DFT results

DFT (PBEsol) gives Li2MgGa (No. 216) a formation enthalpy of -0.24 eV atom⁻¹.
r²SCAN+rVV10 gives NaP4N7 (C2/c) a formation enthalpy of -0.67 eV atom⁻¹.
r²SCAN+rVV10 gives ZnB2S4 (No. 82) a formation enthalpy of -0.62 eV atom⁻¹.
r²SCAN+rVV10 gives Tl2PdAs2Se5 (No. 15) a formation enthalpy of -0.28 eV atom⁻¹.
r2SCAN meta-GGA gives HfZr2Pd (No. 63) a formation enthalpy of -0.34 eV atom⁻¹.
r²SCAN+rVV10 predicts that KZnAs (No. 194) has a formation enthalpy of -0.59 eV atom⁻¹.
r²SCAN+rVV10 gives LiAl3Sb2Te2 (No. 115) a formation enthalpy of -0.52 eV atom⁻¹.
r2SCAN meta-GGA predicts that Pd8Zn7 (No. 71) has a formation enthalpy of -0.57 eV atom⁻¹.
r2SCAN meta-GGA predicts that GeSi2O6 (P43212) has a formation enthalpy of -2.58 eV atom⁻¹.
r²SCAN+rVV10 gives RbInP (C2/m) a formation enthalpy of -0.51 eV atom⁻¹.
r2SCAN meta-GGA gives FeNiPt2 (No. 123) a formation enthalpy of -0.23 eV atom⁻¹.
r²SCAN+U predicts that WO2 (tungsten(IV) oxide) (No. 194) has a formation enthalpy of -1.82 eV atom⁻¹. As measured, WO2 (P21/c) has a formation enthalpy of -570.66 kJ/mol (298 K).
r²SCAN+rVV10 gives CaO2 (calcium dioxide) (No. 15) a formation enthalpy of -2.22 eV atom⁻¹. When CaO2 (CaC2 type, I4/mmm) is measured, the formation enthalpy is -157.5 kcal/mol (298 K).
HSE06 hybrid DFT predicts that Bi2HfTiO7 (No. 74) has a formation enthalpy of -2.32 eV atom⁻¹.
r2SCAN meta-GGA gives RbIrNbO6 (No. 8) a formation enthalpy of -1.81 eV atom⁻¹.
r²SCAN+rVV10 gives SrTb2S4 (No. 62) a formation enthalpy of -2.48 eV atom⁻¹.
DFT (PBEsol) predicts that BaPtSi2P (No. 107) has a formation enthalpy of -0.77 eV atom⁻¹.
r2SCAN meta-GGA gives InGaSe5 (No. 9) a formation enthalpy of -0.47 eV atom⁻¹.
r²SCAN+U gives Cu2ZnO4 (No. 141) a formation enthalpy of -0.88 eV atom⁻¹.
HSE06 hybrid DFT predicts that Al6MoO12 (No. 148) has a formation enthalpy of -2.82 eV atom⁻¹.
r²SCAN+U gives MgNiO2 (I41/amd) a formation enthalpy of -2.15 eV atom⁻¹.
HSE06 hybrid DFT predicts that B2O3 (Aea2) has a formation enthalpy of -2.45 eV atom⁻¹. In experiments on B2O3 (phase not stated), the formation enthalpy is -302 kcal/mol (298 K, crystalline).
r2SCAN meta-GGA predicts that Na2Ca2Bi3 (No. 199) has a formation enthalpy of -0.60 eV atom⁻¹.
r²SCANh gives LiGaSi2As4 (No. 82) a formation enthalpy of -0.34 eV atom⁻¹.
r²SCAN+U predicts that ordered La2NiZr0.5Ti0.5O6 (No. 2) has a formation enthalpy of -3.27 eV atom⁻¹.
r2SCAN meta-GGA predicts that Bi5Ge2O12 (No. 12) has a formation enthalpy of -1.39 eV atom⁻¹.
r²SCAN+rVV10 predicts that PdSbAs (No. 198) has a formation enthalpy of -0.35 eV atom⁻¹.
r2SCAN meta-GGA gives HfTaNi (No. 127) a formation enthalpy of -0.26 eV atom⁻¹.
r2SCAN meta-GGA gives Sr2CaLaIr (No. 123) a formation enthalpy of -0.30 eV atom⁻¹.
r2SCAN meta-GGA predicts that K2CuVSe2S2 (No. 5) has a formation enthalpy of -1.12 eV atom⁻¹.
r2SCAN meta-GGA gives NpCoC2 (No. 129) a formation enthalpy of -0.14 eV atom⁻¹.
r2SCAN meta-GGA gives WO3 (tungstia) (No. 167) a formation enthalpy of -2.27 eV atom⁻¹. Measurements on WO3 (monoclinic, P21/c) find a formation enthalpy of -842.7 kJ/mol (298 K).